According to r²SCAN+rVV10, Na2Sr2US6 (space group C2/m) has a dNN(U–S) of 2.55 Å, a dNN(Na–S) of 2.86 Å and a dNN(Sr–S) of 2.93 Å.

According to DFT-r2SCAN, RbBiOsO6 (space group P312) has a dNN(Os–O) of 1.87 Å, a dNN(Bi–O) of 2.26 Å and a dNN(Rb–O) of 2.91 Å.

At the DFT-r2SCAN level, Na3Mn2NpSe6 (space group C2/m) shows a dNN(Mn–Se) of 2.64 Å, a dNN(Np–Se) of 2.80 Å and a dNN(Na–Se) of 2.93 Å.

At the r²SCAN+rVV10 level, Ca6BiSb3 (space group Cmc21) shows a dNN(Ca–Bi) of 3.02 Å and a dNN(Ca–Sb) of 3.09 Å.

At the DFT-r2SCAN level, Zr2TiIn (space group P4/mmm) shows a dNN(Zr–In) of 3.08 Å and a dNN(Zr–Ti) of 3.08 Å.

According to DFT-r2SCAN, Li2YPuS4 (space group P2/m) has a dNN(Li–S) of 2.73 Å, a dNN(Y–S) of 2.74 Å and a dNN(Pu–S) of 2.78 Å.

At the r²SCAN+U level, MnSnWO6 (space group P-31c) shows a dNN(W–O) of 1.93 Å, a dNN(Sn–O) of 2.06 Å and a dNN(Mn–O) of 2.24 Å.

According to DFT-r2SCAN, Cu2AgAu3 (space group P4/mmm) has a dNN(Cu–Au) of 2.68 Å and a first-neighbor distance r(Ag–Ag) of 2.88 Å.

According to DFT-r2SCAN, Sr12MgAg6 (space group Im-3) has a first-neighbor distance r(Ag–Ag) of 2.79 Å, a dNN(Sr–Ag) of 3.18 Å and a dNN(Sr–Mg) of 4.01 Å.

At the r²SCAN+U level, Rb3Ag2CrF9 (space group P-3m1) shows a dNN(Cr–F) of 1.92 Å, a dNN(Ag–F) of 2.21 Å and a dNN(Rb–F) of 2.96 Å.

According to DFT-r2SCAN, ZnGa3 (space group Pm-3m) has a dNN(Zn–Ga) of 2.88 Å.

At the DFT-r2SCAN level, VNi4P2 (space group P42/mnm) shows a dNN(Ni–P) of 2.16 Å and a dNN(V–P) of 2.63 Å.

According to r²SCAN+rVV10, Cs2MgHg2Te4 (space group C2/m) has a dNN(Hg–Te) of 2.77 Å, a dNN(Mg–Te) of 2.98 Å and a dNN(Cs–Te) of 3.85 Å.

According to DFT-r2SCAN, VRuGe (space group P-3m1) has a dNN(Ru–Ge) of 2.54 Å and a first-neighbor distance r(V–V) of 2.57 Å.

According to DFT-r2SCAN, Mg3CrRh4 (space group P4/mmm) has a dNN(Cr–Rh) of 2.62 Å and a dNN(Mg–Rh) of 2.62 Å.

According to DFT-r2SCAN, TiNiGa (space group P-6m2) has a dNN(Ni–Ga) of 2.38 Å and a dNN(Ti–Ni) of 2.76 Å.

According to DFT-r2SCAN, ordered Zr0.25Ti0.75Si (space group Pm) has a first-neighbor distance r(Si–Si) of 2.40 Å, a dNN(Ti–Si) of 2.57 Å and a dNN(Zr–Si) of 2.63 Å.

At the DFT-r2SCAN level, Na2PaNpO6 (space group P21/c) shows a dNN(Np–O) of 2.09 Å, a dNN(Pa–O) of 2.11 Å and a dNN(Na–O) of 2.38 Å.

According to DFT-r2SCAN, In5Sn2Bi (space group Pbam) has a dNN(In–Sn) of 2.94 Å and a dNN(In–Bi) of 3.11 Å.

At the DFT-r2SCAN level, LaMgAl3 (space group I-4m2) shows a first-neighbor distance r(Al–Al) of 2.54 Å, a dNN(Mg–Al) of 2.73 Å and a dNN(La–Al) of 3.37 Å.

At the DFT-r2SCAN level, NiRu3As6P2 (space group P2/m) shows a dNN(Ru–P) of 2.37 Å, a dNN(Ni–As) of 2.38 Å, a dNN(As–P) of 2.40 Å and a first-neighbor distance r(As–As) of 2.42 Å.

According to r²SCAN+U, KNiScF6 (space group Imma) has a dNN(Ni–F) of 1.95 Å, a dNN(Sc–F) of 2.00 Å and a dNN(K–F) of 2.59 Å.

At the DFT-r2SCAN level, Co3CuGa4 (space group P4/mmm) shows a dNN(Co–Ga) of 2.46 Å and a dNN(Cu–Ga) of 2.58 Å.

According to DFT-r2SCAN, Ag2SnSb (space group C2/m) has a first-neighbor distance r(Ag–Ag) of 2.86 Å, a dNN(Ag–Sb) of 2.87 Å and a dNN(Ag–Sn) of 2.94 Å.